Simulation summary

compound  space group  case  functional  remark  result
monoclinic Al₃InO₆  Cm  +1% biaxial (001) strain at constant perpendicular cell length  PW91  doubtful: it includes the strain energy of another functional's geometry  total energy per atom referenced to zero strain 2.622 meV atom⁻¹
tetragonal Mg₄O₅Zn  I4/m  +1% equibiaxial strain in (001)  GGA-PBEsol  -  total energy per atom referenced to zero strain 1.625 meV atom⁻¹; mean in-plane stress σ_∥ (positive = tensile) 2.966 GPa
rhombohedral Co₄Ni₂Rh  R3m  +3% biaxial (0001) strain at constant perpendicular cell length  PET-OMat-S (machine-learned potential)  -  total energy per atom referenced to zero strain 26.97 meV atom⁻¹; mean in-plane stress σ_∥ (positive = tensile) 12.07 GPa
hexagonal CoPd  P6̄m2  -0.75% uniaxial strain parallel to [0001]  EAM (force field)  -  total energy per atom referenced to zero strain 0.414 meV atom⁻¹; applied uniaxial stress (σ > 0 for tension) -1.343 GPa
rhombohedral B₂NP  R3m  -1.5% equibiaxial strain in (0001)  PET-OMAD-S (machine-learned potential)  -  total energy per atom referenced to zero strain 5.850 meV atom⁻¹; mean in-plane stress σ_∥ (positive = tensile) -7.304 GPa
monoclinic GeN₄SiZn₂  P2₁  [100] axis strained by -3%, remaining dimensions unchanged  MACE-MPA-0 (machine-learned potential)  -  total energy per atom referenced to zero strain 10.31 meV atom⁻¹; applied uniaxial stress (σ > 0 for tension) -9.956 GPa
monoclinic GaInN₂  Cm  -1% uniaxial strain parallel to [010]  SevenNet-l3i5 (machine-learned potential)  -  total energy per atom referenced to zero strain 0.779 meV atom⁻¹; applied uniaxial stress (σ > 0 for tension) -1.808 GPa
monoclinic S₈Sn₂WZr  C2/m  +2.25% [010]/[001] shear strain  MACE-MPA-0 (machine-learned potential)  -  total energy per atom referenced to zero strain 0.493 meV atom⁻¹; shear stress 0.303 GPa
orthorhombic SiTi  Cmmm  +4.5% equibiaxial strain in (010)  PET-OMat-S (machine-learned potential)  -  total energy per atom referenced to zero strain 16.13 meV atom⁻¹; mean in-plane stress σ_∥ (positive = tensile) 3.259 GPa
rhombohedral GaInO₄Zn  R3m  +2% biaxial (0001) strain at constant perpendicular cell length  PET-OMAD-S (machine-learned potential)  -  total energy per atom referenced to zero strain 10.43 meV atom⁻¹; mean in-plane stress σ_∥ (positive = tensile) 6.836 GPa
monoclinic AgCu₇O₄  C2/m  +3% equibiaxial strain in (001)  GGA-PBE  -  total energy per atom referenced to zero strain 2.050 meV atom⁻¹; mean in-plane stress σ_∥ (positive = tensile) 0.738 GPa
tetragonal BiGe₂Nb₂Sb  P4mm  +0.8% equibiaxial strain in (100)  PET-MAD-S 1.6 (machine-learned potential)  -  total energy per atom referenced to zero strain 1.554 meV atom⁻¹; mean in-plane stress σ_∥ (positive = tensile) 1.526 GPa